Calculated properties

Sc2La4O9 (space group Cm, monoclinic) was studied in hybrid DFT (HSE06), where its ρ equals 5.447 g/cm³, its mean NN distance equals 2.177 Å, its cell parameter a equals 13.18 Å, its length of lattice vector b equals 3.805 Å, its lattice parameter c equals 10.71 Å and its angle between the a and c axes of the conventional cell equals 116.4 °.